Simulation summary

compound & system & method & remark & reaction barrier from the adsorbed state [eV] \\
\hline
bare TiN(100) & reaction GaMe3 → GaMe2* + Me* (GaMe3 = trimethylgallium) at a full inhibitor layer of butanethiol (bound by BuSH → C4H9S* + ½ H2; 5.6 per nm²), 1.78 nm² cell & rev-vdW-DF2//r2SCAN+rVV10 & not checked against measurements; from a constrained structure, not a true saddle; its electronic state is in doubt; the inhibitors move aside, over an unknown barrier; the reference layer relaxed to a lower form & 3.71 \\